Calculated properties

According to r²SCAN, Bi(TeO3)F (space group Pca21) has a static dielectric constant κ of 34.0.
At the r²SCAN level, Sr2NbN3 (space group C2/c) (at 600 K) shows a lattice thermal conductivity κL in the a direction of 1.6 W m-1 K-1, a b-axis lattice thermal conductivity of 1.3 W m-1 K-1 and a lattice thermal conductivity along the c axis of 1.3 W m-1 K-1.
According to r2SCAN+rVV10, ClErH (space group #166) has a largest phonon frequency in the Brillouin zone of 1172 cm⁻¹, a DOS-weighted average phonon frequency ωav of 480 cm⁻¹, a TD derived from the average phonon frequency of 922 K, a widest phononic band gap of 838 cm⁻¹, a zero-point vibrational energy of 89.3 meV atom⁻¹ and a specific heat at constant volume at 298 K of 0.248 kJ/(kg K).
At the HSE06+SOC level, electrons in the conduction band of pyrochlore yttrium pyrogermanate shows a maximum S²σ/τ at 300 K of 2.4 ×10¹⁰ W/(m K² s), a maximum S²σ/τ at 600 K of 6.6 ×10¹⁰ W/(m K² s) and a maximum S²σ/τ at 900 K of 12 ×10¹⁰ W/(m K² s).
At the r2SCAN+rVV10 level, Ba2La2Se5 (space group #64) (for T = 300 K) shows a cubic anharmonic force as a percentage of the harmonic force at classical thermal displacements of 17, a 4ph percentage of the scattering rate of heat-carrying modes of 7 and a percentage of lattice thermal conductivity from wave-like tunnelling of 15.
At the HSE level, electrons in the conduction band of zircon-type thulium vanadate shows a Seebeck coefficient S at T = 300 K and doping concentration 1e+18 cm⁻³ of -510 uV/K, a Seebeck coefficient S at T = 300 K and doping concentration 1e+19 cm⁻³ of -314 uV/K, a Seebeck coefficient S at T = 300 K and doping concentration 1e+20 cm⁻³ of -136 uV/K and a Seebeck coefficient S at T = 300 K and doping concentration 1e+21 cm⁻³ of -36 uV/K.
According to HSE06+SOC, positive charge carriers (holes) in SeTe (space group #1) has a Seebeck coefficient S at T = 900 K and doping concentration 1e+18 cm⁻³ of 590 uV/K, a Seebeck coefficient S at T = 900 K and doping concentration 1e+19 cm⁻³ of 468 uV/K, a Seebeck coefficient S at T = 900 K and doping concentration 1e+20 cm⁻³ of 278 uV/K and a Seebeck coefficient S at T = 900 K and doping concentration 1e+21 cm⁻³ of 109 uV/K.
At the r2SCAN+rVV10 level, PaS8Sc3Tl3 (space group #166) (for T = 600 K) shows a κ-weighted median phonon group velocity for transport along the least conductive direction of 1.0 km/s and a median τ of heat-carrying phonons along the direction of lowest κ of 5.6 ps.
At the HSE06+SOC level, electrons in the conduction band of S8Sn2Zr3 (space group #12) shows a Seebeck coefficient S at T = 300 K and doping concentration 1e+18 cm⁻³ of -443 uV/K, a Seebeck coefficient S at T = 300 K and doping concentration 1e+19 cm⁻³ of -252 uV/K, a Seebeck coefficient S at T = 300 K and doping concentration 1e+20 cm⁻³ of -109 uV/K and a Seebeck coefficient S at T = 300 K and doping concentration 1e+21 cm⁻³ of -46 uV/K.
According to r2SCAN+U, Li2MnSiO4 (space group Pmn21) (at 600 K) has a frequency at which the normalised accumulated lattice thermal conductivity for 100 nm crystallites reaches 50% of 85 cm⁻¹ and a frequency at which the normalised accumulated lattice thermal conductivity for 100 nm crystallites reaches 90% of 233 cm⁻¹.
At the r2SCAN+rVV10 level, MgSrTe2 (space group #166) (for T = 300 K) shows a median mean free path of heat-carrying phonons of 11 nm, a median phonon group velocity (heat-carrying modes) of 1.8 km/s and a median relaxation time of heat-carrying phonons of 6.2 ps.
At the HSE level, Ba6PdSe5 (space group #12) shows an optical permittivity ε_opt of 5.39, a RI of 2.32, a birefringence magnitude of 0.003, a sub-bandgap reflectance of 0.158 and an electronic contribution to the polarizability of 60.7 Å³ per formula unit.
At the HSE06+SOC level, electrons in the conduction band of ZnAu2(CN)8·8H2O (space group #2) shows a maximum S²σ/τ at 300 K of 8.8 ×10¹⁰ W/(m K² s), a maximum S²σ/τ at 600 K of 13 ×10¹⁰ W/(m K² s) and a maximum S²σ/τ at 900 K of 13 ×10¹⁰ W/(m K² s).
According to r2SCAN+SOC, electrons in the conduction band of pyrochlore cadmium pyrotantalate has a maximum S²σ/τ at 300 K of 2.4 ×10¹⁰ W/(m K² s), a maximum S²σ/τ at 600 K of 6.6 ×10¹⁰ W/(m K² s) and a maximum S²σ/τ at 900 K of 12 ×10¹⁰ W/(m K² s).
At the r2SCAN+U level, LiMoO2 (space group #166) (for T = 300 K) shows a lattice thermal conductivity κL in the a direction of 8.0 W m-1 K-1, a b-axis lattice thermal conductivity of 8.0 W m-1 K-1 and a lattice thermal conductivity along the c axis of 4.3 W m-1 K-1.
At the r²SCAN level, C2CoNd (space group #9) shows an E_form of -0.31 eV/atom.